Simulation summary

crystal & symmetry & system & method & result \\
\hline
delta′-LiAl3 & Pm-3m & - & PBE+D3 & mean density of states in a window of roughly ±0.2 eV centred on E$_{F}$ 0.307 states/eV per atom; ⟨v$_{F}$⟩ 12.14 10⁵ m/s \\
ZnSiN$_{2}$(11$\bar{2}$0) & R$\bar{3}$m & 8.5 Å slab & rev-vdW-DF2 & valence band maximum below the vacuum level 5.61 eV \\